First-principles data

| Compound | Case | Theory | Remark | Result |
|---|---|---|---|---|
| MgPd in contact with aluminum nitride (0001) | - | r²SCAN with HSE06 band edges | this method failed its lab check | n-type SBH 2.34 eV; p-type SBH 3.27 eV |
| beryllium telluride (110)/silicon(110) junction | - | r²SCAN+rVV10 with HSE06 band edges | this method missed its lab check | conduction band offset ΔE<sub>c</sub> (positive if lower in Si) 0.94 eV |
| HfSSe on Mo0.5W0.5Se2 | - | r²SCAN+rVV10 with HSE06 band edges | - | conduction band offset ΔE<sub>c</sub> (positive if lower in Mo<sub>0.5</sub>W<sub>0.5</sub>Se<sub>2</sub>) -1.078 eV |
| CoSi2 on Si(001), with segregated Li | - | DFT-r2SCAN | - | specific interfacial energy 0.99 J m⁻² |
| Bi in Au at 750 K | - | DFT-r2SCAN | - | free energy change per solute atom on segregation from the bulk to grain boundaries -0.439 eV; strongest segregation energy -0.752 eV; solute-induced volume change ΔV per solute atom 11.326 Å3 |
| largely disordered CuNb deposited on hafnium silicate, with 7 interfacial O atoms per nm² | - | DFT-r2SCAN | a learned potential made the glass | vacuum work function of the separated metal slab 4.694 eV |
| Al0.4375Ga0.5625P0.3125Sb0.6875/MgSe on InP(110) | - | HSE06 + SOC | - | valence band offset ΔE<sub>v</sub> (positive if lower in MgSe) 2.381 eV; calculated bandgap of Al<sub>0.4375</sub>Ga<sub>0.5625</sub>P<sub>0.3125</sub>Sb<sub>0.6875</sub> 1.221 eV; calculated bandgap of MgSe 3.533 eV |
| film of platinum(111) on hafnium oxide (−111) (baddeleyite structure) | - | r²SCAN+rVV10 | this method failed a lab check: a work of adhesion's change between two substrates | ideal work of separation (W<sub>sep</sub>) 1.26 J m⁻²; adhesion work (no more than twice the surface energy of the metal) 1.26 J m⁻²; angle of contact 114 deg |
| Ga<sub>2</sub>AsP(100) [zincblende (110)]/gallium phosphide (110) junction | - | DFT-HSE06 | not checked against measurements | valence band offset ΔE<sub>v</sub> (positive if lower in GaP) 0.36 eV; conduction band offset ΔE<sub>c</sub> (positive if lower in GaP) -0.09 eV |
| Si0.46875Ge0.53125/Si0.875Sn0.125 on Si0.75Ge0.25(001) | - | HSE06 + SOC | - | conduction band offset ΔE<sub>c</sub> (positive if lower in Si<sub>0.46875</sub>Ge<sub>0.53125</sub>) -0.219 eV; valence band offset ΔE<sub>v</sub> (positive if lower in Si<sub>0.875</sub>Sn<sub>0.125</sub>) 0.061 eV; calculated bandgap of Si<sub>0.46875</sub>Ge<sub>0.53125</sub> 0.879 eV; calculated bandgap of Si<sub>0.875</sub>Sn<sub>0.125</sub> 0.721 eV |
| lanthanum monoselenide (100) on top of hexagonal gallium nitride (10-10) | - | r²SCAN+rVV10 with HSE06 band edges | this method failed a lab check: a barrier's change between two metals on one substrate | n-type SBH 0.86 eV; p-type SBH 2.34 eV |
| film of scandium(0001) on hafnium oxide (101) (tetragonal zirconia structure) | - | r²SCAN+rVV10 | this method failed its lab check | ideal work of separation (W<sub>sep</sub>) 2.17 J m⁻²; adhesion work (no more than twice the surface energy of the metal) 2.17 J m⁻²; angle of contact 63 deg |
| ScAg<sub>4</sub> in contact with Ga<sub>2</sub>AsP(001) | - | DFT-r2SCAN | - | specific interfacial energy 0.15 J m⁻² |
| VPt on 6H-SiC(0001) | - | DFT-r2SCAN | - | specific interfacial energy 1.30 J m⁻² |
| Ga<sub>0.5</sub>Si<sub>0.5</sub>O<sub>1.5</sub>N<sub>0.17</sub>/4H-SiC heterojunction | - | DFT-r2SCAN | a learned potential made the glass | density of the insulating layer 3.264 g/cm³; optical dielectric constant of the insulator 2.624 |
| Mn<sub>2</sub>Au(103)/tetragonal yttrium disilicide (101) junction | - | r²SCAN+rVV10 | - | separation work 2.44 J m⁻²; minimum distance across the interface d<sub>min</sub> 2.40 Å; work function difference (Mn<sub>2</sub>Au minus YSi<sub>2</sub>) 1.07 eV |
| LaAsTe(001)/AlGaAs<sub>2</sub>(001) [zincblende (100)] junction | - | r²SCAN+rVV10 with HSE06 band edges | - | valence band offset ΔE<sub>v</sub> (positive if lower in AlGaAs<sub>2</sub>) 0.62 eV; conduction band offset ΔE<sub>c</sub> (positive if lower in AlGaAs<sub>2</sub>) -0.68 eV |
| ScGa<sub>2</sub> in contact with c-BN(001) | - | DFT-r2SCAN | - | specific interfacial energy 3.27 J m⁻² |
| scandium chloride (0001)/zinc oxide (0001)A junction | - | r²SCAN+rVV10 with HSE06 band edges | - | valence band offset ΔE<sub>v</sub> (positive if lower in ZnO) -0.41 eV; conduction band offset ΔE<sub>c</sub> (positive if lower in ZnO) 2.22 eV |
| film of copper(111) on tantalum carbide (001) (rock salt type) | - | r²SCAN+rVV10 | - | ideal work of separation (W<sub>sep</sub>) 2.53 J m⁻²; adhesion work (no more than twice the surface energy of the metal) 2.53 J m⁻²; angle of contact 69 deg; metal–substrate distance 2.27 Å |
| V<sub>2</sub>B<sub>3</sub> in contact with cadmium telluride (110) | - | r²SCAN with HSE06 band edges | this method failed its lab check | n-type SBH 0.00 eV; p-type SBH 1.24 eV |
| Sb in place of Si at the interface of C49-TiSi2(010) on Si(001) | 1.69×10¹⁴ per cm² | DFT-r2SCAN | the contact is strongly strained; a lone dopant may differ; an idealized interface; this method failed its lab check | E(Si site, interior of Si) − E(main interface site) 1.11 eV; energy for Si-site substitution in the sixth atomic plane of Si with respect to the main interfacial site 0.94 eV; ΔE (substituting for Si in Si atomic layer 3, relative to the main interface site) 0.60 eV; energy with respect to the main interfacial site when replacing Si in the first atomic layer of silicon 0.16 eV; ΔE (Si-substitutional, 1st atomic layer of C49-TiSi<sub>2</sub>, vs. main interface site) 0.00 eV; substitutional impurity energy on the Si site in bulk C49-TiSi<sub>2</sub>, relative to the main interface site 2.02 eV |
| tungsten disilicide (101)/yttrium phosphate (100) junction | - | r²SCAN+rVV10 | this method failed a lab check: work of separation | separation work 0.72 J m⁻² |
| crystalline NiRu on amorphous ZrO2 with 7 O/nm² between them | - | DFT-r2SCAN | a learned potential made the glass; this method failed its lab check | effective work function 5.331 eV |